DFT results

compound & space group & case & method & remark & result \\
\hline
L10 NiFe & P4/mmm & (101) surface, 8.2 Å film & r²SCAN & doubtful: it includes the strain energy of another functional's geometry & surface energy 2.33 J/m2 \\
(100) LaPd2Sb2 surface & P4/nmm, No. 129 & 9.3 Å thick film & GGA-PBEsol & - & mean nearest-neighbor separation 2.714 Å; film thickness measured between the outermost atomic centers 7.530 Å; min. internuclear distance 2.564 Å \\